HSE06 on r2SCAN geometries run on amorphous In-Ga oxide (In:Ga = 3:1), In atom (with a share of the trapped electrons; neighbours O at 2.17, 2.17, 2.25 and 2.33 Å; nearest metal In at 2.91 Å; 2.66 Å from the defect) at an O vacancy holding one H (charge -1; as H on metal; the missing O was bonded to 3 In and 1 Ga; nearest metals In at 1.9 Å, In at 2.0 Å, Ga at 2.1 Å, In at 2.7 Å and Ga at 3.7 Å) (remark: such values missed their lab check, which had only other elements; a learned potential made the glass; it may ionize in a larger cell; metals trap two of the electrons, and in HSE06 such forms are almost never as stable as charge +1) finished: indium-115 quadrupolar coupling C_Q = -201 MHz, η (EFG) = 0.20
HSE06 run on interstitial O near the interface of SiO2 on Si0.5Ge0.5(001) strained to Si, 2.4 Å into the amorphous SiO2 from interface 1, bonded to 2 Si at charge 0, bonded to 2 Si at charge -2, Fermi level at the VBM of Si0.5Ge0.5, against O2 molecules (remark: one site in one model; the defect moves or rebonds away from this site; its depth differs with its charge; not checked against measurements) finished: E^f (q = -1) = 1.22 eV
HSE06 run on tetragonal BaTiO3 (P4mm), Ag on Ti's site (remark: the perfect host is probably unstable at 0 K) finished: shortest Ag–O bond length, q = -2 = 2.13 Å, off-centre displacement of the Ag atom at charge -2 = 0.12 Å, shortest Ag–O bond length, q = -3 = 2.25 Å, off-centre displacement of the Ag atom at charge -3 = 0.02 Å
HSE06 ΔSCF on r2SCAN+rVV10 geometries run on α-cristobalite SiO2(101) surface with 4.9 single silanol groups per nm², Al atom (in C4H10AlO3; bonded to O and C, and to 2 O of the surface) of the adsorbed product of the step O-AlEt2* + O3 → O-AlEt(OOOEt)* (earlier: AlEt3 monomer binds at O-H and loses Et as C2H6), coverage 0.61 per nm² (remark: not checked against measurements; the product may have lower forms) finished: ΔBE(Al 2p3/2) relative to Al bound to 3 C in TEAl vapor = 0.56 eV
HSE06 on r2SCAN geometries run on In2O3 in the amorphous phase, O atom (bonded to 3 In; to 4 In without the defect; 3.04 Å from the defect) at interstitial H (charge -1; as H on metal; nearest metals In at 1.9 Å, In at 2.1 Å, In at 2.9 Å, In at 3.3 Å and In at 3.4 Å) (remark: such values missed their lab check; a learned potential made the glass; usually not the lowest form at this charge) finished: ¹⁷O NMR quadrupolar coupling parameter C_Q = -3.69 MHz
transition-state theory on r2SCAN+rVV10 run on borosilicate glass with an atomic ratio B:Si = 4:15 (modeled as Si30B8O72), one H2O molecule, at one cell's bottleneck, in a ring of 6 Si, 4 B and 10 O atoms, centred 1.55 Å from the nearest atom of the undisturbed glass, closest contact H to O 1.86 Å (remark: not checked against measurements; the glass is a bond-switching model; a lower path may be missing; uncertain by an order of magnitude or more; a real film may be far more permeable) finished: log10(P in mol/m/s/Pa) for the given cell, dilute-gas regime, 200 °C = -16.8, log10(P in mol/m/s/Pa) for the given cell, dilute-gas regime, 400 °C = -16.2, log10(P in mol/m/s/Pa) for the given cell, dilute-gas regime, 900 °C = -15.4
HSE06 run on ZrSiO4 (I41/amd), Ag on Si's site (remark: not converged with the cell's size; less sure for a partly filled d or f shell; a charge may not be stable; the carriers may be the host's own; the host's gap may be too narrow) finished: E(+3/+2) - E_VBM = 0.18 eV, E_CBM - E(+3/+2) = 6.27 eV
r2SCAN ΔSCF on r2SCAN+rVV10 geometries run on bare monoclinic HfO2(-111), C atom (in C3H9Si; bonded to 3 H and Si; one of 3 alike) of reacted SiMe3(NHSiMe3) (split into C3H9Si (on O) and C3H10NSi (on Hf)), coverage 0.76 per nm² (remark: not checked against measurements; other products may be lower) finished: core-level C 1s binding-energy shift (relative to C bonded to 3 H and Si in gaseous SiMe3(NHSiMe3)) = -0.06 eV
r2SCAN ΔSCF on r2SCAN+rVV10 geometries run on bare C54-phase TiSi2(001), surface Ti atom (bonded to 7 Si, and to Cl of the adsorbate; 0.1 Å above the adsorbate-free surface's top heavy atom) beside reacted AlMeCl2 (inserted into a surface bond), coverage 0.64 per nm² (remark: its lab check passed, but had no case like this; the thin slab distorts; the surface is metastable, as it has a lower form; other products may be lower) finished: ΔE_B(Ti 2p3/2) relative to the substrate line = 0.67 eV, initial-state contribution to the Ti 2p3/2 core-level shift relative to the substrate peak = 1.03 eV, relaxation contribution to the Ti 2p3/2 chemical shift with respect to the substrate peak = -0.36 eV
r2SCAN run on interstitial Cl in amorphous Ga-Zn oxide (Ga:Zn = 1:1), charge -1, as a chloride ion, with Cl bonded to Zn at 2.34 Å, Zn at 2.34 Å (remark: a learned potential made the glass) finished: highest harmonic vibrational frequency of the defect atoms (host fixed) = 293 cm-1, Bader charge on that Cl atom = -0.67 e
binary-encounter-Bethe (BEB) theory on G0W0 levels//ωB97X-D3(BJ) run on gaseous SiMeEt, name: ethyl(methyl)silicon (remark: not checked against measurements) finished: total cross section for ionization by electron impact at 10 eV = 0.518 Å², total cross section for ionization by electron impact at 12 eV = 1.24 Å², total cross section for ionization by electron impact at 15 eV = 2.71 Å², total cross section for ionization by electron impact at 20 eV = 5.93 Å², total cross section for ionization by electron impact at 30 eV = 10.2 Å², total cross section for ionization by electron impact at 50 eV = 13.1 Å²
DD-r2SCAN run on diamond cubic Si (Fd-3m), Pd on Si's site next to interstitial H, in its lowest form at each charge finished: E(+1/0) - E_VBM = 0.42 eV, pressure coefficient of ε(+1/0) − E_V = 0 meV/GPa, d[E_C − ε(+1/0)]/dP = -17 meV/GPa
ωB97X-D3(BJ) run on the gas-phase ligand exchange SiBr3CH3 + Al(CH3)3 → SiBr2(CH3)2 + Al(CH3)2Br finished: reaction entropy ΔS_r (298 K, 1 bar) = 5.0 J/(mol K), ΣZPE(products) − ΣZPE(reactants) = 5.5 kJ/mol
HSE06 ΔSCF on r2SCAN geometries run on amorphous multicomponent oxide with In, Ga and Zn cations in a mole ratio of 4:1:1, O atom (neighbours In at 2.13 Å (which has 6 O), In at 2.27 Å (6 O), In at 2.28 Å (6 O), In at 2.35 Å (6 O)), defect-free, quenched sample 5 (remark: not checked against measurements; a learned potential made the glass) finished: core-electron binding energy shift ΔCEBE of O 1s from the O mean in the defect-free film = -0.01 eV
r2SCAN on HSE06 geometries run on α-aluminium oxide, Zn_Al–V_O pair, charge 0, spin 1/2, about C1 symmetry, nucleus: O with 4 Al at 1.88 to 1.96 Å, 3.04 Å from the atom with the most spin (remark: in a test radical the isotropic part was over 25% off the all-electron value) finished: ¹⁷O A_iso = -25.6 MHz, uniaxial hyperfine constant b of the oxygen-17 nucleus (A∥ = a + 2b) = -5.24 MHz
PBEsol on r2SCAN+rVV10 geometries run on a free-standing (001) film of 6 cation layers cut from polar orthorhombic (Pca21) ZrO2, polar axis c, 1×2 cell, with 2 × (OH⁻ added on the positive face and H⁺ added on the negative face), doped with 1 Y for Zr and 1 interstitial H per 53 Å² cell, dopants in the outermost cation layer at the polarization's negative face (remark: not checked against measurements; sensitive to the arrangement of H) finished: change in the vacuum level difference across the slab relative to the undoped slab (positively polarised face minus negatively polarised face) = 0.00 eV